Simulation summary

We ran PBEsol on K3FeO4 (I4/mmm) (remark: doubtful) and found that its CBM effective mass is 2.74 m₀.

When Te2Se (P63mc) (+1.5% uniaxial strain along [0001]) is calculated with HSE06+D3, the CBM effective mass is 0.12 m₀.

When Hf5SnN8 (#216) is calculated with rev-vdW-DF2, the CBM effective mass is 0.38 m₀.

We ran LDA on VPt7 (#225) and found that its D(E) averaged from about 0.2 eV below to about 0.2 eV above EF is 1.454 states/eV per atom, its spin polarization near EF is 27.26 % and its largest single-site spin moment (m_max) is 1.097 μ_B.

When SrCrF6 (#225) is calculated with r2SCAN (remark: without LO-TO splitting), the ω_max(Γ) is 682 cm^-1.

We ran HSE06 on Pb2HgSe2Cl2 (#12) (remark: doubtful: it relaxed to a cell whose proportions differ from the given one's by over 8%) and found that its ΔEf is -0.70 eV per atom.

When Ru4PtNi (#156) is calculated with v2-sregTM, the D(E) averaged from about 0.2 eV below to about 0.2 eV above EF is 0.987 states/eV per atom.

We ran CHGNet 0.3.0 (machine-learned potential) on RbZnAuTe2 (Cmme) (+1.2% biaxial strain in the (010) plane) and found that its energy relative to the unstrained structure is 0.610 meV atom⁻¹ and its mean in-plane stress σ∥ (positive = tensile) is 0.208 GPa.